Simulation summary

## an O vacancy near the interface of amorphous Al2O3 on amorphous SiO2, 0.5 Å into the amorphous Al2O3 from interface 2
r2SCAN results
remark: one site in one model; includes a wider rearrangement of the stack; a lower structure may be missing; the same calculation in HSE06 missed its lab check
transition level above valence band of amorphous Al2O3 (+2/0): 2.62 eV